Computed values

Q: What does a learned potential (on structures that it relaxed and DFT didn't) give for ScFeCo (Imma) (ion: Co, by: vacancy, directions: 1)?
A: The diffusion barrier of cobalt vacancies along the easiest route, computed with a machine-learning force field (MLFF) is 1.15 eV.